DFT results

Task: estimate the r2SCAN on r2SCAN+rVV10 geometries result for an F atom (bonded to 3 Zn of the surface) of reacted HF (split into F (on Zn) and H (on O)) on ZnO(10-10) (wurtzite), fluorinated, 11.9 F per square nanometre (surface coverage 0.75 nm⁻²) (remark: the surface is metastable, as it has a lower form; other products may be lower).
Answer: Bader charge of F (ground state) -0.77 e, Bader charge of F (with the core hole, counting its charge) -0.04 e and adsorbate's gain of Bader electrons with the core hole (which overstates the charge transfer) 0.28

Task: estimate the r2SCAN on r2SCAN+rVV10 geometries result for a surface F atom (bonded to Al; 0.1 Å below the adsorbate-free surface's top heavy atom; F-Al 1.67 Å) beside intact adsorbed HCl on AlN(0001) with 3/4 ML of F (1 ML = one per top-layer Al atom) (surface coverage 1.00 nm⁻²) (remark: the slab has an unscreened polarization field; at best metastable, as a reacted form is lower; a bond of the surface opens).
Answer: Bader charge of F (ground state) -0.86 e and Bader charge of F (with the core hole, counting its charge) -0.01 e

Task: estimate the r2SCAN on r2SCAN+rVV10 geometries result for an F atom (bonded to Ti, and to Hf of the surface; one of 2 alike) of intact adsorbed TiF4 on hydroxylated m-HfO<sub>2</sub>(-111) with terminal and bridging OH coverages of 2.3 and 2.3 nm⁻² (surface coverage 0.76 nm⁻²).
Answer: Bader charge of F (ground state) -0.70 e, Bader charge of F (with the core hole, counting its charge) 0.01 e and adsorbate's gain of Bader electrons with the core hole (which overstates the charge transfer) 0.23

Q: What does r2SCAN on r2SCAN+rVV10 geometries give for an F atom (bonded to S; one of 5 alike) of intact adsorbed SF6 on bare monoclinic ZrO2(-111) (coverage 0.75 per nm²) (remark: less sure, as electrons probably drifted into a level that the hole pulls down)?
A: The Bader charge of F (with the core hole, counting its charge) is 0.06 e and the adsorbate's gain of Bader electrons with the core hole (which overstates the charge transfer) is 0.18.